Computed values

## orthorhombic Ba-La-Pd-Sn compound BaLaPd<sub>2</sub>Sn<sub>4</sub> in Amm2, 119Sn Mössbauer resonance
DFT-r2SCAN results
site-averaged isomer shift δ<sub>IS</sub> (CaSnO<sub>3</sub> or SnO<sub>2</sub> reference): 1.93 mm/s

## tetragonal Y-Mg-Rh-Sn compound Y<sub>2</sub>MgRh<sub>4</sub>Sn<sub>3</sub> in P-4m2, 119Sn Mössbauer resonance
DFT-r2SCAN results
site-averaged isomer shift δ<sub>IS</sub> (CaSnO<sub>3</sub> or SnO<sub>2</sub> reference): 1.60 mm/s

## monoclinic Sr-Ag-Sn compound Sr<sub>2</sub>Ag<sub>2</sub>Sn<sub>3</sub> in C2/m, 119Sn Mössbauer resonance
DFT-r2SCAN results
site-averaged isomer shift δ<sub>IS</sub> (CaSnO<sub>3</sub> or SnO<sub>2</sub> reference): 2.21 mm/s

## rhombohedral ordered Na<sub>0.5</sub>Li<sub>2.5</sub>Sn<sub>2</sub> in R3m, 119Sn Mössbauer resonance
DFT-r2SCAN results
site-averaged isomer shift δ<sub>IS</sub> (CaSnO<sub>3</sub> or SnO<sub>2</sub> reference): 2.16 mm/s

## orthorhombic bismuth manganese tin selenide (BiMnSn<sub>2</sub>Se<sub>5</sub>) in Cmc2<sub>1</sub>, 119Sn Mössbauer resonance
r2SCAN+rVV10 results
site-averaged isomer shift δ<sub>IS</sub> (CaSnO<sub>3</sub> or SnO<sub>2</sub> reference): 3.25 mm/s

## orthorhombic Sr-Rh-Pt-Sn compound Sr<sub>2</sub>RhPtSn<sub>4</sub> in Amm2, 119Sn Mössbauer resonance
DFT-r2SCAN results
site-averaged isomer shift δ<sub>IS</sub> (CaSnO<sub>3</sub> or SnO<sub>2</sub> reference): 2.00 mm/s

## tetragonal Sr-Mg-Ga-Sn compound Sr<sub>2</sub>Mg<sub>3</sub>GaSn<sub>4</sub> in P-4m2, 119Sn Mössbauer resonance
DFT-r2SCAN results
site-averaged isomer shift δ<sub>IS</sub> (CaSnO<sub>3</sub> or SnO<sub>2</sub> reference): 2.06 mm/s

## orthorhombic Sn<sub>3</sub>SbAs<sub>4</sub> in Cmmm, 119Sn Mössbauer resonance
DFT-r2SCAN results
site-averaged isomer shift δ<sub>IS</sub> (CaSnO<sub>3</sub> or SnO<sub>2</sub> reference): 2.57 mm/s

## monoclinic Ba-Cu-Sn compound Ba<sub>6</sub>Cu<sub>2</sub>Sn<sub>7</sub> in C2/m, 119Sn Mössbauer resonance
DFT-r2SCAN results
site-averaged isomer shift δ<sub>IS</sub> (CaSnO<sub>3</sub> or SnO<sub>2</sub> reference): 2.11 mm/s

## orthorhombic barium tin germanide (Ba<sub>6</sub>SnGe<sub>2</sub>) in Immm, 119Sn Mössbauer resonance
DFT-r2SCAN results
site-averaged isomer shift δ<sub>IS</sub> (CaSnO<sub>3</sub> or SnO<sub>2</sub> reference): 1.95 mm/s

## MnSn5Cl12 in C2/m, 119Sn Mössbauer spectrum
r2SCAN+rVV10 results
site-averaged isomer shift δ<sub>IS</sub> (CaSnO<sub>3</sub> or SnO<sub>2</sub> reference): 4.40 mm/s

## orthorhombic Ca-Pd-Sn compound CaPdSn<sub>6</sub> in Amm2, 119Sn Mössbauer resonance
DFT-r2SCAN results
site-averaged isomer shift δ<sub>IS</sub> (CaSnO<sub>3</sub> or SnO<sub>2</sub> reference): 2.54 mm/s

## monoclinic Sc-Pt-Sn compound Sc<sub>2</sub>PtSn<sub>2</sub> in C2/m, 119Sn Mössbauer resonance
DFT-r2SCAN results
site-averaged isomer shift δ<sub>IS</sub> (CaSnO<sub>3</sub> or SnO<sub>2</sub> reference): 1.73 mm/s

## Fe5Ga3Sn2 in Cmcm, 119Sn Mössbauer spectrum
DFT-r2SCAN results
site-averaged isomer shift δ<sub>IS</sub> (CaSnO<sub>3</sub> or SnO<sub>2</sub> reference): 1.64 mm/s

## orthorhombic Ca-Pd-Sn compound Ca<sub>6</sub>Pd<sub>2</sub>Sn in Immm, 119Sn Mössbauer resonance
DFT-r2SCAN results
site-averaged isomer shift δ<sub>IS</sub> (CaSnO<sub>3</sub> or SnO<sub>2</sub> reference): 1.92 mm/s

## tetragonal Ca-Cu-Ga-Sn compound Ca<sub>2</sub>Cu<sub>4</sub>GaSn<sub>3</sub> in P-4m2, 119Sn Mössbauer resonance
DFT-r2SCAN results
site-averaged isomer shift δ<sub>IS</sub> (CaSnO<sub>3</sub> or SnO<sub>2</sub> reference): 1.82 mm/s

## orthorhombic strontium magnesium tin selenide (SrMgSnSe<sub>4</sub>) in Fdd2, 119Sn Mössbauer resonance
r2SCAN+rVV10 results
site-averaged isomer shift δ<sub>IS</sub> (CaSnO<sub>3</sub> or SnO<sub>2</sub> reference): 1.56 mm/s

## orthorhombic Ca-Ru-Pt-Sn compound Ca<sub>2</sub>RuPtSn<sub>4</sub> in Amm2, 119Sn Mössbauer resonance
DFT-r2SCAN results
site-averaged isomer shift δ<sub>IS</sub> (CaSnO<sub>3</sub> or SnO<sub>2</sub> reference): 1.85 mm/s

## monoclinic La-Ir-Au-Sn compound LaIrAuSn<sub>2</sub> in P2<sub>1</sub>/m, 119Sn Mössbauer resonance
DFT-r2SCAN results
site-averaged isomer shift δ<sub>IS</sub> (CaSnO<sub>3</sub> or SnO<sub>2</sub> reference): 1.64 mm/s

## orthorhombic La-Rh-Ir-Sn compound La<sub>2</sub>RhIrSn<sub>4</sub> in Amm2, 119Sn Mössbauer resonance
DFT-r2SCAN results
site-averaged isomer shift δ<sub>IS</sub> (CaSnO<sub>3</sub> or SnO<sub>2</sub> reference): 1.74 mm/s

## hexagonal Mg-Ru-Ir-Sn compound Mg<sub>4</sub>RuIrSn<sub>2</sub> in P-6m2, 119Sn Mössbauer resonance
DFT-r2SCAN results
site-averaged isomer shift δ<sub>IS</sub> (CaSnO<sub>3</sub> or SnO<sub>2</sub> reference): 1.68 mm/s

## orthorhombic La-In-Sn compound La<sub>2</sub>In<sub>3</sub>Sn<sub>3</sub> in Pmmm, 119Sn Mössbauer resonance
DFT-r2SCAN results
site-averaged isomer shift δ<sub>IS</sub> (CaSnO<sub>3</sub> or SnO<sub>2</sub> reference): 2.41 mm/s

## Nb12MoSn3 in Pmmm, 119Sn Mössbauer spectrum
DFT-r2SCAN results
site-averaged isomer shift δ<sub>IS</sub> (CaSnO<sub>3</sub> or SnO<sub>2</sub> reference): 1.42 mm/s

## CaRh6Sn6 in Immm, 119Sn Mössbauer spectrum
DFT-r2SCAN results
site-averaged isomer shift δ<sub>IS</sub> (CaSnO<sub>3</sub> or SnO<sub>2</sub> reference): 1.74 mm/s